{"formula": "t-zirconium dioxide", "case": "Ge on the Zr site (GeZr)", "xc": "r2SCAN", "Bader charge of the Ge atom in charge state 0 [e]": 2.47, "Bader charge of the Ge atom in charge state -2 [e]": 1.43}
{"formula": "nitrided SiO₂ film on the Si(110) substrate", "case": "Si dangling bond (backed by three Si, a centre of the Pb family) (charge -1; 0.6 Å into the Si from the interface; nearest its centre are Si at 0.0 Å, Si at 2.3 Å and Si at 2.4 Å) in a stack", "xc": "PBEsol on HSE06 geometries", "remark": "atoms' shifts narrowly missed their lab check; one small model of the interface", "defect-induced Si 2p BE shift without final-state effects (mean of 3 atoms 3.8 Å from the defect center) [eV]": -0.37, "initial-state shift in the 2p binding energy of one silicon atom caused by the defect centered 3.9 Å away [eV]": -0.34, "initial-state shift in the 1s binding energy of one oxygen atom caused by the defect centered 3.9 Å away [eV]": -0.33, "initial-state Si 2p core-level shift (CLS) in binding energy due to the defect for a single atom at 4.0 Å from its centre (lower in value of 2 inequivalent sites there) [eV]": -0.37, "defect-induced ΔE_B(Si 2p) (initial state, one atom 4.0 Å from the defect center, higher of 2 distinct values there) [eV]": -0.31, "defect-induced O 1s BE shift without final-state effects (mean of 2 atoms 4.0 Å from the defect center) [eV]": -0.34}
{"formula": "the aqueous cleavage of the Si-N bond of Si(NH2)3-NH2 (a cluster model of silicon nitride) by H3PO4 with H3O⁺", "case": "3 further explicit waters, etchant at 1 mol/L, its parts already together, associative path", "xc": "r2SCAN-D4/SMD//B3LYP-D4", "remark": "this method missed its lab check; probably overstates the barrier, as another protonated group would leave first; ωB97M-V's Si-N barriers are far below those from measured etch rates", "Gibbs energy of activation at 25 °C taken as the largest increase from the reactants or any preceding minimum on or off the reaction path [kJ/mol]": 86.9, "log10 k (Eyring, per bond, k in s⁻¹, 25 °C, 1 M preassociated etchant)": -2.4}
{"formula": "reaction star-C4* → CCC* + C* on Si-terminated C54-TiSi2(111)", "case": "star-C4: three bare carbon atoms around a fourth", "xc": "rev-vdW-DF2", "remark": "this method missed its lab check; the surface itself rearranges", "barrier height from the adsorbed reactant to the transition state [eV]": 0.99}
{"formula": "W_2/SiO₂(101) (α-cristobalite, 4.9 NH₂ nm⁻²)", "case": "most stable structure located, not reacted with the substrate", "xc": "HSE06+D3(BJ)//r2SCAN+rVV10", "remark": "the same calculation in r2SCAN+rVV10 missed its lab check; rests on an intact structure that is metastable against reacting with the surface; the surface is metastable, as it has a lower form", "binding energy per atom relative to free atoms (positive = bound) [eV]": 2.77}
{"formula": "amorphous InGaZnO4 of low density (5.53 g/cm³)", "case": "O atom (bonded to 3 In; to 4 In without the defect; 2.40 Å from the defect) at an O vacancy holding one H (charge +1; as H on metal; the missing O was bonded to 3 In and 1 Ga; nearest metals Ga at 1.9 Å, In at 2.2 Å, In at 2.4 Å, In at 2.6 Å and Zn at 3.3 Å)", "xc": "LAK on r2SCAN geometries", "remark": "such values missed their lab check; a learned potential made the glass; includes a lasting rearrangement of the glass; the sign means little, as η is near 1", "NQCC C_Q for ¹⁷O [MHz]": 4.32}
{"formula": "transfer of the cyclo-CCHCHCHCH ligand from the Ir adatom of Ir(cyclo-CCHCHCHCH)* to the Ir(111) surface", "xc": "RPBE//rev-vdW-DF2", "barrier height from the adsorbed reactant to the transition state [eV]": 0.82}
{"formula": "a-In–Ga–Zn–O with cation ratio In:Ga:Zn = 3:1:1", "case": "Ga atom (bonded to 5 O at 1.88 to 1.99 Å), defect-free, melt-quenched sample 2", "xc": "r2SCAN", "remark": "such values missed their lab check; a learned potential made the glass", "nuclear quadrupole coupling constant C_Q of ⁷¹Ga [MHz]": 17.4, "η_Q": 0.55}
{"formula": "indium gallium oxide (amorphous, 3 In per 1 Ga)", "case": "O atom (bonded to 4 In; 3.74 Å from the defect) at an O vacancy (charge 0; the missing O was bonded to 3 In and 1 Ga; nearest metals In at 1.9 Å, In at 2.2 Å, In at 2.5 Å, Ga at 3.1 Å and Ga at 3.5 Å)", "xc": "r2SCAN", "remark": "not checked against measurements; a learned potential made the glass; it may ionize in a larger cell; includes a lasting rearrangement of the glass; with the core hole its sign may differ", "O 1s XPS binding energy shift (initial-state approximation) referenced to the mean of all O sites in the defect-free film [eV]": -0.14, "initial-state O 1s core-level shift (CLS) from the same atom's binding energy in the pristine structure [eV]": -0.53}
{"formula": "HfZrO4", "sg": "Cmmm", "case": "Bi on Zr's site", "xc": "r2SCAN with HSE06 band edges", "remark": "this method missed its lab check on levels", "no-phonon line energy for electron trapping by the defect in charge state +1 [eV]": 3.23, "E_rel (e⁻ capture at q = +1) [eV]": 1.15, "⟨ħω⟩ (e⁻ capture, initial q = +1) [meV]": 80, "Huang–Rhys factor (lower bound) for electron capture in the +1 charge state": 14.5, "classical barrier for nonradiative electron capture in the +1 charge state [eV]": 0.94, "luminescence band width at room temperature for capture of an electron by the defect with charge +1 [eV]": 0.75}
{"formula": "adsorbate-free Co (0001) facet", "case": "C atom (bonded to H and 2 C, and to Co of the surface; C-C 1.43 to 1.44 Å, C-surface Co 2.39 Å) of intact adsorbed aniline, adsorbed at a surface density of 1.19 × 10¹⁴ per cm²", "xc": "PBEsol ΔSCF on r2SCAN+rVV10 geometries", "remark": "not checked against measurements", "C 1s core-electron binding energy shift (ΔCEBE) relative to C attached to H and 2 C in an isolated aniline molecule (adjacent heavy atoms at 1.39 and 1.39 Å), after adding the adsorbate-free slab's work function [eV]": -0.20}
{"formula": "freestanding 1T-HfSe₂ monolayer with one Hf vacancy", "xc": "rev-vdW-DF2", "remark": "the same atoms are lower as another defect; such values missed their lab check", "transition level ε(0/+2) measured from the VBM [eV]": -0.56, "transition level ε(0/+2) measured down from the CBM [eV]": 1.13, "(+2/0) transition level referenced to vacuum [eV]": -6.25}